Calculations on C2 F13 Hf4 K1 N4 (P-421m) with DFT-r2SCAN yield a net magnetization of 0.00 μB per atom.

With DFT-HSE06, we obtain for As4 Ga2 Mg1 Si2 (C2/m) a calculated minimum direct energy gap of 1.39 eV.

Calculations on Nb5 Pb1 Zr2 (P4/mmm) with linear response in r2SCAN yield an electron-phonon interaction constant λ of 1.05.

With r2SCAN+rVV10, we obtain for the (112) CuAu-ordered GaSb0.5As0.5 surface (P-4m2) a surface energy σ of 0.71 J/m².

With DFT-r2SCAN, we obtain for ScRu4Ga4 (I4/mmm) a theoretical density of 8.66 g cm⁻³, a signed distance to the hull of all other phases (positive above) of 194 meV/atom, a cohesive energy (E_coh) of 4.79 eV per atom and a Fermi-level density of states of 0.73 per eV per atom.

With r2SCAN+rVV10, we obtain for Ta3 Ti2 (R-3m) a K_0 of 146 GPa.

Calculations on B2 Be1 N2 O1 (Cmc21) with DFT-r2SCAN yield a theoretical density of 3.30 g cm⁻³, a signed distance to the hull of all other phases (positive above) of 197 meV/atom and a cohesive energy (E_coh) of 6.48 eV per atom.

With DFT-r2SCAN, we obtain for the (101) surface of HfZrCu (C2/m) a surface energy σ of 1.84 J/m².

With HSE06 with independent particles, we obtain for Al2 Mn1 Sb2 Te2 Zn1 (R3m) (wavelength: 248) an absorption coefficient α at λ = 248 nm from the HSE06 band structure of 128.46 per μm and a HSE06 high-frequency dielectric constant in the independent-particle approximation of 8.01.

Calculations on TaVIr2Ge2 (P-4m2) with DFT-r2SCAN yield a net magnetization of 0.00 μB per atom.

Calculations on Ni4Si (I4/m) with DFT-r2SCAN yield a λ⟨ω²⟩ (r2SCAN, with any SOC correction) of 110 meV² and an ω_ln of 22.0 meV.

Calculations on F6 H1 N1 (R3m) with r2SCAN+rVV10 yield a modulus of rigidity (G) of 8 GPa and a Young's modulus of 21 GPa.

With DFT-r2SCAN, we obtain for Mg6TaO8 (Cmme) (gap: G0W0, wavelength: 589, thickness: 500) a calculated Kane energy parameter of the lowest vertical band-to-band transition of 0.00 eV.

Calculations on Cs2NiO3 (Cmcm) with r2SCAN+U yield a net magnetization of 0.00 μB per atom.

Calculations on In2 Mg1 S4 (Imma) (bands: hse06, direction: fastest, kelvin: 300, field: 100, length: 50) with ensemble Monte Carlo (on r2SCAN's valleys corrected by HSE06) yield a peak electron drift velocity of 1.96 10⁷ cm/s, an applied field needed to bring electrons to 90% of their highest drift velocity of 52 kV/cm, an electron velocity roll-off from the peak field E_p to 2E_p of 20 %, an electron v_d (100 kV/cm) of 1.81 10⁷ cm/s, an average electron energy at 100 kV/cm of 0.505 eV and an average electron velocity over the first 50 nm at 100 kV/cm of 2.40 10⁷ cm/s.

Calculations on Be1 Ge1 P2 (Pna21) with DFT-r2SCAN yield a formation energy per atom of -0.33 eV per atom.

Calculations on Bi4 Pb7 Se13 (C2/m) with r2SCAN+rVV10 yield a theoretical density of 7.87 g cm⁻³, a signed distance to the hull of all other phases (positive above) of 6 meV/atom and a cohesive energy (E_coh) of 3.36 eV per atom. Experiment gives it a density of 8.06 g/cm³ (monoclinic, single crystal, 100 K, calculated from X-ray cell, X-ray diffraction).

Calculations on La10 S10 Se9 (P-4) with DFT-r2SCAN yield a K_0 of 73 GPa.

With r2SCAN+rVV10, we obtain for NbSI2 (P1) a theoretical density of 5.07 g cm⁻³, a signed distance to the hull of all other phases (positive above) of 132 meV/atom and a cohesive energy (E_coh) of 3.91 eV per atom.

With DFT-HSE06, we obtain for B2 Cu2 K1 S6 Sc1 (P-3) a calculated minimum direct energy gap of 2.78 eV, a theoretical density of 2.66 g cm⁻³ and a signed distance to the hull of all other phases (positive above) of 34 meV/atom.

Calculations on Ge2 O6 Sb1 (P42/mnm) with r2SCAN+rVV10, from the optical spectrum yield a free-carrier plasma energy of 2.68 eV.

Calculations on B4 Ca1 N2 O1 Sc4 (P3m1) with DFT-r2SCAN yield a modulus of rigidity (G) of 158 GPa and a Young's modulus of 368 GPa.

Calculations on the (0001) surface of CaHf3B8 (P6/mmm) with DFT (LDA) yield a surface energy σ of 1.91 J/m².

Calculations on Mg2Zn5Al2O14H14Br4Cl2F4 (P-1) with r2SCAN+rVV10 yield a volume of 12.4 Å^3/atom.